Sn(NMe2)4 adsorbed on amorphous InGaZnO4 with 6.9 OH per nm², coverage 0.86 per nm², intact
functional: r2SCAN+rVV10
remark: one small patch, and a learned potential made the glass; the surface is metastable, as it has a lower form; at best metastable, as a reacted form is lower in r2SCAN+rVV10
total Bader charge summed over the adsorbate atoms, net of nuclear charge: 0.19 e
ΔE_vac on adsorption: -0.83 eV

amorphous SiO2 surface with an OH density of 4.1 nm⁻², reaction O-H* + Si(OH)(OtBu)3 → O-Si(OtBu)3* + H2O (Si(OH)(OtBu)3 = tris(tert-butoxy)(hydroxy)silane), surface cell area 1.45 nm², p = 10 Pa
functional: transition-state theory on ωB97M-V//r2SCAN+rVV10
remark: r2SCAN+rVV10 missed its lab check on sticking probabilities; one patch of a glass that a learned potential made; the slab has a lower form; with estimated vibrations
log10 of the net turnover frequency in s⁻¹ at 150 °C, neglecting competing reactions: -7.2
log10 of the net turnover frequency in s⁻¹ at 250 °C, neglecting competing reactions: -4.9
log10 of the net turnover frequency in s⁻¹ at 350 °C, neglecting competing reactions: -4.6
log10 of the net turnover frequency in s⁻¹ at 450 °C, neglecting competing reactions: -4.4

rutile SnO2 (space group P42/mnm, tetragonal), Cl_i center, dopant-favourable growth limit, μ_Cl − μ_Cl(elemental) = -1.2 eV
functional: r2SCAN with HSE06 band edges + a polaron self-interaction correction
remark: a lower state may be missing; not checked against measurements
E_form at the VBM (q = 0): 6.67 eV

non-crystalline SiCN hydrogenated to 39 at.% H (cell formula Si36N22C28H54), reaction Si-N + H2S → Si-SH + H-N of one molecule with one Si-N bond, at one 1.77 Å bond picked for a low transition state, with the attacked Si bonded to 2 N and 2 C, and the leaving N to 1 H and 2 Si at angles of 116° and 118° to the bond, before the molecule comes
functional: r2SCAN+rVV10
remark: the glass is a bond-switching model
net atomic charge on the attacked Si (Bader): 2.87 e
partial charge (Bader) on the leaving N: -1.93 e

amorphous TiO2 with 4.1 OH per nm², reaction [C4H9S]* + Ru(EtCp)2 → EtCp* + [C4H9S]Ru(EtCp) (Ru(EtCp)2 = bis(ethylcyclopentadienyl)ruthenium) at a full inhibitor layer of butanethiol (bound by BuSH + OH* → C4H9S* + H2O; 2.7 per nm²), less one molecule per cell,, 1.46 nm² cell, gas at 10 Pa
functional: transition-state theory on rev-vdW-DF2//r2SCAN+rVV10
remark: not checked against measurements; a higher saddle may lie on the way; from a constrained structure, not a true saddle; one patch of a glass that a learned potential made; the constraint may raise the top; the products lie above the transition state; with estimated vibrations
log10 of the net turnover frequency in s⁻¹ at 150 °C, neglecting competing reactions: -18.7
log10 of the net turnover frequency in s⁻¹ at 250 °C, neglecting competing reactions: -15.4
log10 of the net turnover frequency in s⁻¹ at 350 °C, neglecting competing reactions: -13.2

vacuum-separated ZrO2 (011) slab containing 8 cation layers and constructed from the monoclinic structure (space group P21/c), 3 × (O → NH) per face per cell, cell area 38 Å²
functional: HSE06 on r2SCAN+rVV10 geometries
remark: not checked against measurements; sensitive to the arrangement of H; the k-mesh can miss a band edge
ionisation potential averaged over the two faces: 5.88 eV
EA (average of both surfaces): 1.23 eV
calculated Eg (counting any surface states): 4.7 eV

bare tungsten(110), tetrakis(dimethylamido)hafnium adsorbed on a full inhibitor layer of CF3COOH (bound by CF3COOH → C2OF3* + O* + ½ H2; 3.4 per nm²), less one molecule per cell,, lateral cell area: 1.48 nm²
functional: r2SCAN+rVV10
remark: the adsorbed precursor is ionized, so this holds only at about one per cell
shortest H–W distance between the molecule and the surface (H in the molecule, W in the surface): 2.20 Å
precursor Hf height relative to the top of the undisturbed layer (highest heavy atom): 1.0 Å
net Bader charge on the adsorbed molecule: 0.45 e

aqueous cleavage of the Ge-O bond of Ge(OH)3-OSiH3 (a cluster model of SiGe's oxide) by acetic acid, 1 M etchant, 3 more waters treated explicitly, associative channel, distinct from the lowest-lying path found
functional: ωB97M-V/SMD//B3LYP-D4
remark: this method missed its lab check
ΔG‡(25 °C, largest rise from reactants or any earlier minimum): 67.5 kJ/mol

clean Si(001)-2×1, reaction PH3(g) → PH2* + H* (dissociative adsorption) at facing atoms of two dimer rows (bare Si and bare Si), 2.36 nm² cell
functional: rev-vdW-DF2//r2SCAN+rVV10
remark: not checked against measurements; a state with two lone dangling bonds may have a lower, spin-polarized form
reaction energy relative to the separated reactants: -1.75 eV

clean Si0.5Ge0.5(001)-2×1, band of the Si-H stretch of SiH bonded to two Ge and Si (one mode per cell) at the reacting site after the step SiH2Cl2(g) → SiHCl2* + H* (at the two atoms of one dimer (bare Si and bare Si)), lateral cell size 2.5 nm²
functional: DFT (PBEsol)
remark: not checked against measurements; the product may have lower forms
surface-normal component of the infrared intensity per cell: 9.4 km/mol

EtCOOH adsorbed on diamond(100)-(2×1), with one H on each dimer atom, not dissociated, surface concentration 0.99E14 cm-2
functional: ωB97M-V//r2SCAN+rVV10
remark: not checked against measurements
adsorption energy E_ads (negative = exothermic): -0.44 eV

β-Si3N4(0001) with 6.0 NH2 and 6.0 NH per nm², band of the scissor of NH2 bonded to Si (9 modes per cell), 1.5 nm² cell
functional: r2SCAN+rVV10
remark: such values missed their lab check in r2SCAN+rVV10
harmonic band position averaged over modes with intensities as weights: 1539 1/cm
harmonic frequency ω of the deuterated analog (D for H): 1160 1/cm

gaseous Fe(chd)(CO)2, name: dicarbonyl(1,3-cyclohexadiene)iron
functional: ωB97M-V//ωB97X-D3(BJ)
remark: not checked against measurements; the double hybrid and the other functionals disagree; a ground state's spin is unsure
vertical ionization potential: 7.23 eV
adiabatic electron affinity (EA_a): 1.52 eV

TiPdSi (space group Pnma, orthorhombic), geometry optimized at the r²SCAN level, axis convention b < a < c
functional: PBEsol + Boltzmann transport with a constant mean free path
remark: not checked against measurements
three-axis-averaged transverse orbital Δρ/ρ(0) at Bℓ = 100 T nm (ℓ the mean free path): 4.0 %
three-axis-averaged transverse orbital Δρ/ρ(0) at Bℓ = 1000 T nm (ℓ the mean free path): 140 %
orbital contribution to the longitudinal magnetoresistance at Bλ = 100 T nm, averaged over x, y and z: 0.89 %
orbital contribution to the longitudinal magnetoresistance at Bλ = 1000 T nm, averaged over x, y and z: 16 %

hydroxylated monoclinic HfO2(-111), with 2.3 terminal OH and 2.3 bridging OH per nm², intact adsorbed SiMe3(OMe), coverage 0.76 per nm²
functional: r2SCAN on r2SCAN+rVV10 geometries
remark: at best metastable, as a reacted form is lower
ΔVL on adsorption with respect to the adsorbate-free substrate: -0.74 eV

tetragonal (P42/nmc) ZrO2 with Ce on 12.5% of the cation sites, clamped to the polar phase's (001) plane at 0% biaxial strain, in its own lowest orientation, one quasi-random Zr28Ce4O64 cell
functional: DFT (LDA)
remark: not checked against measurements
tr(ε∞)/3: 5.87

I–Lu pair (neutral atoms, isolated), lowest electronic state found, head-on collision, vs. center-of-mass energy
functional: scalar-relativistic PBE0
remark: not checked against measurements
apsis of the collision at 1000 eV: 0.740 Å
apsis of the collision at 3000 eV: 0.546 Å

the reaction CoCp(CO)2* → Co(cyclo[CCHCHCHCH])(CO)2* + H* on Al/Co-terminated CoAl(110)
functional: harmonic transition-state theory on optB88-vdW//rev-vdW-DF2
remark: the same calculation in rev-vdW-DF2 missed its lab check on barriers; the program warned about an electronic state; it probably has a faster way to split
log10 of the forward rate constant in s⁻¹ at 200 °C: 10.0
log10 of the forward rate constant in s⁻¹ at 300 °C: 10.4
log10 of the forward rate constant in s⁻¹ at 400 °C: 10.8

the aqueous conversion of [In(C6H5O)(H2O)5]²⁺ (octahedral, singlet, ligand bound by 1 phenolic O) to [In(C6H5O)(H2O)6]²⁺ (pentagonal bipyramidal, singlet, ligand bound by 1 phenolic O), balanced by liquid water; ligand, in any protonation state: phenolate
functional: ωB97M-V/SMD//B3LYP-D4 with 12 explicit outer waters and a learned potential's vibrations
remark: not checked against measurements; unsure by about 10 kJ/mol
standard Gibbs energy change at 25 °C: 38.0 kJ/mol

zinc-blende GaAs (space group F-43m), La on Ga's site
functional: hybrid DFT (HSE06)
remark: this charge state isn't settled
distance between La and its nearest neighbor As in the +2 charge state: 2.86 Å
off-center distance of the La dopant, charge state +2: 1.18 Å
distance between La and its nearest neighbor As in the 0 charge state: 2.75 Å
off-center distance of the La dopant, charge state 0: 1.10 Å

Ti (space group P63/mmc, hexagonal), I2 stacking fault on (0001), ε∥ = +2% (biaxial, in-plane, tension positive)
functional: DFT (r2SCAN)
remark: rough
dilatation normal to the fault plane: 0.10 Å

(10-10) slab in vacuum with 6 cation layers cleaved from bulk wurtzite AlN (space group P6_3mc), 2×1 slab model with a 31 Å² cross section, 4 H2O added to each of its two faces
functional: LDA on r2SCAN+rVV10 geometries
remark: not checked against measurements; sensitive to the arrangement of H
vacuum-level difference ΔE_vac between the two sides (absolute value): 0.00 eV

Pd5ZnP (space group P4/mmm, tetragonal), r2SCAN-relaxed structure
functional: hybrid DFT (HSE06)
Fermi velocity averaged over the Fermi surface: 8.08 ×10⁵ m/s

CH3CHC adsorbed on Si-terminated TaSi2(10-12)
functional: RPBE//rev-vdW-DF2
remark: the same calculation in rev-vdW-DF2 missed its lab check
ΔE_form (ref. CH4(g) and H2(g)): 3.31 eV

gas-phase dissociative ionization e⁻ + Ru(acac) → Ru⁺ + acac + 2 e⁻, acac: acetylacetonato
functional: r2SCAN-D4//ωB97X-D3(BJ)
remark: not checked against measurements; a ground state's spin is unsure; an atom's spin-orbit lowering may be too small
0 K thermochemical limit for the reaction: 10.92 eV

formation of cyclo[CH(Si)CHCHCHCH]* and I* from cyclo[CH(SiI)CHCHCHCH]* on the CoSi(100) facet with Co/Si termination
functional: r2SCAN+rVV10//rev-vdW-DF2
remark: the same calculation in rev-vdW-DF2 missed its lab check; the slab's lower magnetic state isn't used
activation energy from the adsorbed reactant: 0.86 eV

Si-site B at the symmetric tilt grain boundary with (114) boundary plane and [1-10] tilt axis in C11b WSi2, Γ = 1/0.82 atoms/nm²
functional: DFT (r2SCAN)
remark: not checked against measurements
E_seg,min (from a substitutional site in bulk WSi2, negative if bound): -1.26 eV

loss of one H atom from adsorbed CHCHCCHCHC to the Ru(10-11) surface, leaving CCHCHCCHC* and H*
functional: harmonic transition-state theory on rev-vdW-DF2
remark: this method missed its lab check on barriers
log10 of the forward rate constant in s⁻¹ at 200 °C: 9.6
log10 of the forward rate constant in s⁻¹ at 300 °C: 10.3
log10 of the forward rate constant in s⁻¹ at 400 °C: 10.7
log10 of the reverse rate coefficient in s⁻¹ per surface site at 300 °C, for unit coverages of the reacting species: 4.9

adsorbate-free cubic-phase TaN(100) with structural distortion, surface N atom (bonded to 4 Ta, and to Si of the adsorbate; 0.3 Å above the adsorbate-free surface's top heavy atom) beside intact adsorbed SiMe2(NMe2)2, surface coverage 0.65 nm⁻²
functional: r2SCAN+rVV10
remark: the thin slab distorts; the surface is metastable, as it has a lower form; partly dissociated, with a bond stretched by over 18%
minimum N–Ta bond length: 2.16 Å
largest bonded N–Ta distance: 2.33 Å
surface–adsorbate N–Si bond length: 1.78 Å

amorphous MgSiO3 network, one H2 molecule, at the saddle point of the bottleneck found in one amorphous cell, encircled by 4 Mg, 1 Si and 5 O atoms, centered 1.81 Å from the closest unperturbed network atom, H and O making the closest contact at 1.87 Å
functional: r2SCAN+rVV10
remark: a learned potential made the glass; bonds of the glass change; counted from a lower form of the glass
net AIM charge on the molecule: -0.07 e
guest molecule bond length: 0.750 Å
greatest distance moved by any atom of the glass: 0.99 Å
distortion energy of the glass matrix: 0.38 eV

gaseous Al(acac), name: (acetylacetonato)aluminium
functional: ωB97X-D3(BJ)
energy of zero-point vibrations: 3.093 eV

amorphous In-Ga-Zn-O (In:Ga:Zn = 3:1:2), O atom (neighbours Zn at 2.07 Å (which has 4 O), In at 2.15 Å (5 O), In at 2.20 Å (5 O), In at 2.25 Å (5 O); 3.34 Å from the defect) at an O vacancy (charge +2; the missing O was bonded to 3 In and 1 Zn; nearest metals Zn at 1.9 Å, In at 1.9 Å, In at 2.6 Å, In at 2.9 Å and In at 3.0 Å)
functional: HSE06 on r2SCAN geometries
remark: such values missed their lab check; a learned potential made the glass
nuclear quadrupole coupling constant C_Q of ¹⁷O: 2.31 MHz
ηQ: 0.21